Calculated properties

| Formula | Symmetry | System | Theory | Remark | Hole mass (harmonic mean over directions) [m_e] |
|---|---|---|---|---|---|
| rhombohedral ordered Ga0.5Al0.5P | R3m | under uniaxial strain of +1.5% in the [1-100] direction | GLLB-SC | - | 0.310 |
| rhombohedral BClN2Sr2 | R-3m | - | GLLB-SC | doubtful | 5.989 |
| BaHfO2S | P4/mmm | - | PBEsol | doubtful | 1.583 |
| Mg5ZnO6 | C2/m | +0.75% biaxial strain in the (010) plane | revPBE+D3(BJ) | doubtful | 2.207 |
| ScInN2 | P3m1 | - | PBE | doubtful | 0.548 |
| rhombohedral lanthanum yttrium aluminum oxide (LaYAl2O6) | R32 | under uniaxial strain of +2.4% in the [0001] direction | revPBE | - | 1.642 |
| BaIn2Te4 | - | sheet, on the lattice of BaBi2Te4 | GLLB-SC | - | 0.394 |
| monoclinic ordered Ge0.3Si0.7 | Cm | -2% biaxial strain parallel to (100) | LDA | doubtful: the gap is so narrow that the bands may be inverted | 0.176 |